| Formula | Case | Method | Remark | Result |
|---|---|---|---|---|
| gas-phase reaction MoH2Cp2 + cyclo[NHSiH2NHSiH2] → MoH(cyclo[NSiH2NHSiH2])Cp2 + H2 | second reactant: a molecular model of a silazane ring of two Si; surface modeled: silicon nitride | transition-state theory with Eckart tunneling on r²SCAN-D4//ωB97X-D3(BJ) | not checked against measurements; a structure keeps a stray imaginary mode | log10 k_HPL at 100 °C (k in cm³/molecule/s) -44.5; log10 k_HPL at 200 °C (k in cm³/molecule/s) -38.3; log10 k_HPL at 300 °C (k in cm³/molecule/s) -34.2; log10 k_HPL at 400 °C (k in cm³/molecule/s) -31.3 |
| the gas-phase protolysis TiBr3I + HI → TiBr2I2 + HBr | - | transition-state theory with Eckart tunneling on CCSD(T)//ωB97X-D3(BJ) | the same calculation in ωB97M-V missed its lab check on rates; its basis overbinds saddles with such heavy atoms, so the barrier is probably too low | log10 k_HPL at 100 °C (k in cm³/molecule/s) -22.2; log10 k_HPL at 200 °C (k in cm³/molecule/s) -20.2; log10 k_HPL at 300 °C (k in cm³/molecule/s) -18.9; log10 k_HPL at 400 °C (k in cm³/molecule/s) -17.9 |
| bimolecular gas-phase addition step HF + RuO4 → RuO3(OH)F | - | transition-state theory with Eckart tunneling on PBE0-D3(BJ)//ωB97X-D3(BJ) | not checked against measurements; may be far slower at low pressure | log10 k_HPL at 100 °C (k in cm³/molecule/s) -27.1; log10 k_HPL at 200 °C (k in cm³/molecule/s) -24.0; log10 k_HPL at 300 °C (k in cm³/molecule/s) -22.0; log10 k_HPL at 400 °C (k in cm³/molecule/s) -20.5 |
| gas-phase formation of TiH2F2 and SiH3F from TiHF3 and SiH4 via ligand exchange | - | transition-state theory with Eckart tunneling on ωB97M-V//ωB97X-D3(BJ) | not checked against measurements | log10 k_HPL at 100 °C (k in cm³/molecule/s) -25.7; log10 k_HPL at 200 °C (k in cm³/molecule/s) -23.0; log10 k_HPL at 300 °C (k in cm³/molecule/s) -21.2; log10 k_HPL at 400 °C (k in cm³/molecule/s) -19.9 |
| gas-phase formation of SiH2(CH2CH3)2 and Zn(C2H5)I from SiH2ICH2CH3 and Zn(C2H5)2 via ligand exchange | - | transition-state theory with Eckart tunneling on r²SCAN-D4//ωB97X-D3(BJ) | not checked against measurements | log10 k_HPL at 100 °C (k in cm³/molecule/s) -26.3; log10 k_HPL at 200 °C (k in cm³/molecule/s) -24.1; log10 k_HPL at 300 °C (k in cm³/molecule/s) -22.7; log10 k_HPL at 400 °C (k in cm³/molecule/s) -21.7 |
| gas-phase silylation Co(tmeda)Cl2 + SiHCl3 → Co(SiCl3)(tmeda)Cl + HCl | tmeda: tetramethylethylenediamine | transition-state theory with Eckart tunneling on PBE0-D3(BJ)//ωB97X-D3(BJ) | not checked against measurements | log10 k_HPL at 100 °C (k in cm³/molecule/s) -34.8; log10 k_HPL at 200 °C (k in cm³/molecule/s) -30.7; log10 k_HPL at 300 °C (k in cm³/molecule/s) -28.0; log10 k_HPL at 400 °C (k in cm³/molecule/s) -26.1 |
| gas-phase reaction SiBr4 + HN(CH3)2 → SiBr3N(CH3)2 + HBr | - | transition-state theory with Eckart tunneling on ωB97M-V//ωB97X-D3(BJ) | this method missed its lab check on rates | log10 k_HPL at 100 °C (k in cm³/molecule/s) -17.1; log10 k_HPL at 200 °C (k in cm³/molecule/s) -16.6; log10 k_HPL at 300 °C (k in cm³/molecule/s) -16.3; log10 k_HPL at 400 °C (k in cm³/molecule/s) -16.1 |
| gas-phase protolysis MoCp2Cl2 + N2H4 → Mo(NH2NH)CpCl2 + CpH | - | transition-state theory with Eckart tunneling on r²SCAN-D4//ωB97X-D3(BJ) | the same calculation in ωB97M-V missed its lab check on rates; needs a change of spin, so may be far slower; a far lower saddle may exist | log10 of the high-pressure-limit rate constant (cm³ molecule⁻¹ s⁻¹) for the triplet pathway at 100 °C -22.7; log10 of the high-pressure-limit rate constant (cm³ molecule⁻¹ s⁻¹) for the triplet pathway at 200 °C -21.0; log10 of the high-pressure-limit rate constant (cm³ molecule⁻¹ s⁻¹) for the triplet pathway at 300 °C -19.8; log10 of the high-pressure-limit rate constant (cm³ molecule⁻¹ s⁻¹) for the triplet pathway at 400 °C -19.0 |
| the gas-phase oxidative addition Rh(C2H4)(acac) + N2H4 → Rh(C2H4)(acac)(NH2)2 | acac: acetylacetonate | transition-state theory with Eckart tunneling on PW6B95-D3(BJ)//ωB97X-D3(BJ) | the same calculation in ωB97M-V missed its lab check on rates; spin-contaminated; may be far slower at low pressure | log10 k_HPL at 100 °C (k in cm³/molecule/s) -20.9; log10 k_HPL at 200 °C (k in cm³/molecule/s) -19.6; log10 k_HPL at 300 °C (k in cm³/molecule/s) -18.7; log10 k_HPL at 400 °C (k in cm³/molecule/s) -18.0 |
| CpNiNO + N2H4 → Ni(NH2NH)(NO) + CpH (gas phase) | - | transition-state theory with Eckart tunneling on PBE0-D3(BJ)//ωB97X-D3(BJ) | the same calculation in ωB97M-V missed its lab check on rates; spin-contaminated | log10 k_HPL at 100 °C (k in cm³/molecule/s) -30.5; log10 k_HPL at 200 °C (k in cm³/molecule/s) -26.7; log10 k_HPL at 300 °C (k in cm³/molecule/s) -24.3; log10 k_HPL at 400 °C (k in cm³/molecule/s) -22.6 |
| gas-phase reaction between GeCl4 and GeH2 yielding the insertion product GeH2ClGeCl3 | - | transition-state theory with Eckart tunneling on r²SCAN-D4//ωB97X-D3(BJ) | the same calculation in ωB97M-V missed its lab check on rates; overstated, as the saddle lies below the reactants; may be far slower at low pressure | log10 k_HPL at 100 °C (k in cm³/molecule/s) -10.9; log10 k_HPL at 200 °C (k in cm³/molecule/s) -11.5; log10 k_HPL at 300 °C (k in cm³/molecule/s) -11.8; log10 k_HPL at 400 °C (k in cm³/molecule/s) -12.0 |
| the gas-phase protolysis MoCl4F + HF → MoCl3F2 + HCl | - | transition-state theory with Eckart tunneling on PW6B95-D3(BJ)//ωB97X-D3(BJ) | the same calculation in ωB97M-V missed its lab check on rates | log10 k_HPL at 100 °C (k in cm³/molecule/s) -15.7; log10 k_HPL at 200 °C (k in cm³/molecule/s) -15.1; log10 k_HPL at 300 °C (k in cm³/molecule/s) -14.7; log10 k_HPL at 400 °C (k in cm³/molecule/s) -14.4 |